First-principles data

SnSiO4 in C2 by DFT-PBEsol => mass density 3.257 g/cm^3, nearest-neighbor distance averaged over all atoms 1.758 Å, a-axis lattice constant 9.061 Å, lattice parameter b 5.228 Å, c 9.078 Å, β (conventional cell) 91.75 °
Cd3 Hg1 Se8 Zn4 in R3m, neutral V_Zn (site 2 of 2), 32-atom cell, from the pure elements by PBE+D3 (remark: doubtful: it includes the strain energy of another functional's geometry) => formation energy 3.24 eV